| Crystal | Case | Functional | Remark | Shortest edge of the pseudocubic cell [Å] | Middle edge of the pseudocubic cell [Å] | Longest edge of the pseudocubic cell [Å] |
|---|---|---|---|---|---|---|
| monoclinic P21/c Hf0.5Zr0.5O2 doped with 6.25% Ge on the cation sites | in-plane lattice fixed to the polar phase's (001) plane at -1% biaxial strain, most stable orientation of this phase, one Hf15Zr15Ge2O64 special quasirandom structure | r2SCAN | not checked against measurements | 4.978 | 5.249 | 5.320 |
| Ce-doped polar orthorhombic ZrO2 (Pca2₁) with Ce on 6.25% of cation sites | in-plane lattice fixed to the polar phase's (001) plane at +1% biaxial strain, most stable orientation of this phase, one Zr30Ce2O64 special quasirandom structure | r²SCAN+rVV10 | not checked against measurements | 5.060 | 5.139 | 5.341 |